Calculated properties

- a-SiO2 (4.1 OH/nm²), reaction [C2H2N3]* + Hf(NMe2)4 → NMe2* + [C2H2N3]Hf(NMe2)3 (Hf(NMe2)4 = tetrakis(dimethylamido)hafnium) at a full inhibitor layer of 1,2,4-triazole (bound by triazole + OH* → C2H2N3* + H2O; 3.4 per nm²), less one molecule per cell,, 1.45 nm² cell, gas at 10 Pa: transition-state theory on optB88-vdW//r²SCAN+rVV10 (remark: not checked against measurements; one patch of a glass that a learned potential made; the slab has a lower form; with estimated vibrations) log10 of the rate constant of the reaction from the adsorbed state in s⁻¹ (250 °C) 9.7
- bare W(110), reaction [C5H13O2Si]* + Mo(CO)6 → [C5H13O2Si]Mo(CO)5* + CO at a full inhibitor layer of trimethoxy(propyl)silane (bound by Si(nPr)(OMe)3 → SiC5H13O2* + CH2O* + ½ H2; 2.0 per nm²), 1.48 nm² cell, gas at 10 Pa: transition-state theory on rev-vdW-DF2//r²SCAN+rVV10 (remark: not checked against measurements; an unconfirmed saddle; with estimated vibrations) log10 of the rate constant of the reaction from the adsorbed state in s⁻¹ (250 °C) -5.8
- amorphous Si3N4 film surface with NH2 and NH site densities of 4.3 and 4.3 nm⁻², respectively, reaction N-H* + Ru(tmm)(CO)3 → N-Ru(CO)3(tmm·H)* (Ru(tmm)(CO)3 = tricarbonyl(trimethylenemethane)ruthenium) at a full inhibitor layer of acetylacetone (enol) (bound by Hacac + NH2* → C5H7O2* + NH3; 3.4 per nm²), less one molecule per cell,, 1.16 nm² cell, gas at 10 Pa: transition-state theory on ωB97M-V//r²SCAN+rVV10 (remark: not checked against measurements; its edge-sharing tetrahedra may be unusually reactive; one patch of a glass that a learned potential made; the slab has a lower form; with estimated vibrations) log10 of the rate constant of the reaction from the adsorbed state in s⁻¹ (250 °C) -15.7
- bare molybdenum(110), reaction Hthd → C11H19O2* + H* (by C-H scission; Hthd = 2,2,6,6-tetramethyl-3,5-heptanedione (enol)), 1.54 nm² cell, gas at 10 Pa: transition-state theory on optB88-vdW//r²SCAN+rVV10 (remark: r2SCAN+rVV10 missed its lab check on sticking probabilities; with estimated vibrations) log10 of the rate constant of the reaction from the adsorbed state in s⁻¹ (250 °C) 7.0
- amorphous HfO2 with 6.7 OH per nm², reaction [C11H19O2]* + HfCp(NMe2)3 → NMe2* + [C11H19O2]Hf(C5H5)(NMe2)2* (HfCp(NMe2)3 = (cyclopentadienyl)tris(dimethylamido)hafnium) at a full inhibitor layer of 2,2,6,6-tetramethyl-3,5-heptanedione (enol) (bound by Hthd + OH* → C11H19O2* + H2O; 1.7 per nm²), less one molecule per cell,, 1.19 nm² cell, gas at 10 Pa: transition-state theory on HSE06-D3(BJ)//r²SCAN+rVV10 (remark: not checked against measurements; from a constrained structure, not a true saddle; one patch of a glass that a learned potential made; with estimated vibrations) log10 of the rate constant of the reaction from the adsorbed state in s⁻¹ (250 °C) -15.8
- bare TiN(100), reaction Ru(chd)(CO)3 → C9H7O3Ru* + H* (by C-H scission, with the H going to the surface's N; Ru(chd)(CO)3 = tricarbonyl(1,3-cyclohexadiene)ruthenium), 1.16 nm² cell, gas at 10 Pa: transition-state theory on optB88-vdW//r²SCAN+rVV10 (remark: r2SCAN+rVV10 missed its lab check on sticking probabilities; with estimated vibrations) log10 of the rate constant of the reaction from the adsorbed state in s⁻¹ (250 °C) 1.3
- Al2O3 (amorphous, 7.2 surface F per nm²), reaction F* + MoOCl4 → MoOFCl4* (bound by one of its O in the place of that F), 1.11 nm² cell, gas at 10 Pa: transition-state theory on rev-vdW-DF2//r²SCAN+rVV10 (remark: this method missed its lab check on sticking probabilities; includes a rearrangement of the surface; one patch of a glass that a learned potential made; the slab has a lower form; with estimated vibrations) log10 of the rate constant of the reaction from the adsorbed state in s⁻¹ (250 °C) 1.4
- bare copper(111), reaction [C2H3O2]* + Hf(NEtMe)4 → NEtMe* + [C2H3O2]Hf(NEtMe)3* (Hf(NEtMe)4 = tetrakis(ethylmethylamido)hafnium) at a full inhibitor layer of acetic acid (bound by AcOH → C2H3O2* + ½ H2; 6.7 per nm²), less one molecule per cell,, 1.48 nm² cell, gas at 10 Pa: transition-state theory on optB88-vdW//r²SCAN+rVV10 (remark: not checked against measurements; an unconfirmed saddle; with estimated vibrations) log10 of the rate constant of the reaction from the adsorbed state in s⁻¹ (250 °C) -2.5
- bare ruthenium(0001), reaction [C5H14NSi]* + CoCp(CO)2 → C5H5* + [C5H14NSi]Co(CO)2* (CoCp(CO)2 = dicarbonyl(cyclopentadienyl)cobalt) at a full inhibitor layer of (dimethylamino)trimethylsilane (bound by SiMe3(NMe2) → SiC5H14N* + ½ H2; 1.9 per nm²), 1.57 nm² cell, gas at 10 Pa: transition-state theory on optB88-vdW//r²SCAN+rVV10 (remark: not checked against measurements; from a constrained structure, not a true saddle; with estimated vibrations) log10 of the rate constant of the reaction from the adsorbed state in s⁻¹ (250 °C) -10.3
- amorphous TiO2 with 4.1 OH per nm², reaction Ru(cymene)(chd) → Ru(cymene)* + chd (Ru(cymene)(chd) = (1,3-cyclohexadiene)(p-cymene)ruthenium), 1.46 nm² cell, gas at 10 Pa: transition-state theory on rev-vdW-DF2//r²SCAN+rVV10 (remark: this method missed its lab check on sticking probabilities; a higher saddle may lie on the way; a lower path may exist; a spin crossing wasn't calculated; one patch of a glass that a learned potential made; the saddle covers only part of the step; with estimated vibrations) log10 of the rate constant of the reaction from the adsorbed state in s⁻¹ (250 °C) -5.8
- OH-terminated a-WO3 (4.1 OH/nm²) as a model for tungsten native oxide, reaction [C4H12NSi]H* + Ru(EtCp)2 → [C4H12NSi]Ru(EtCp)* + EtCpH (Ru(EtCp)2 = bis(ethylcyclopentadienyl)ruthenium) at a full inhibitor layer of bis(dimethylamino)dimethylsilane (bound by SiMe2(NMe2)2 + 2 H* → SiC4H13N* + C2H7N; 2.0 per nm²), less one molecule per cell,, 1.46 nm² cell, gas at 10 Pa: transition-state theory on HSE06-D3(BJ)//r²SCAN+rVV10 (remark: not checked against measurements; one patch of a glass that a learned potential made; with estimated vibrations) log10 of the rate constant of the reaction from the adsorbed state in s⁻¹ (250 °C) -23.0